Calculated properties

Calculations on monolayer BiOCl on Rh(111) with r2SCAN+rVV10 with HSE06 band edges (remark: this method failed a lab check: a barrier's change between two contacts, against spectra) yield a hole barrier of 3.631 eV.
Calculations on an a-Sc0.6Nb0.4O1.9 gate dielectric on GaN with r2SCAN with hybrid band edges (remark: a learned potential made the glass) yield a hole barrier of 1.259 eV.
With r2SCAN with HSE06 band edges, we obtain for crystalline NbZr on an a-HfO2 substrate, with 7 O/nm² at the interface (remark: a learned potential made the glass; doubtful) a hole barrier of 4.409 eV.
Calculations on Ru3Ni on amorphous SiO2 with r2SCAN with HSE06 band edges (remark: a learned potential made the glass; doubtful) yield a hole barrier of 4.84 eV.
With r2SCAN with hybrid band edges, we obtain for amorphous Al0.6Y0.4O1.29N0.14 on GaN (remark: a learned potential made the glass) a hole barrier of 0.839 eV.
Calculations on amorphous La0.6Mg0.4O1.3 on GaN with r2SCAN with hybrid band edges (remark: a learned potential made the glass) yield a hole barrier of 0.643 eV.
With r2SCAN+rVV10 with HSE06 band edges, we obtain for orthorhombic Cr3C2 (100) on top of tetragonal Pb2ZrTiO6 (110) [perovskite (100)] (remark: this method failed a lab check: a barrier's change between two metals on one substrate) a hole barrier of 2.84 eV.
Calculations on Tc3Ti on an a-ZrO2 substrate with r2SCAN with HSE06 band edges (remark: a learned potential made the glass; doubtful) yield a hole barrier of 3.829 eV.